Calculated properties

clean amorphous InGaZnO4 surface, Cl atom (bonded to Zn, and to Zn of the surface) of intact adsorbed ZnCl2, coverage 0.86 per nm² | r2SCAN+rVV10 (remark: one small patch, and a learned potential made the glass) | d(Cl–Zn): 2.24 angstrom | distance from adsorbate Cl to the bonded surface Zn atom: 2.33 angstrom | z coordinate relative to the highest non-hydrogen atom of the slab without adsorbate: 0.7 angstrom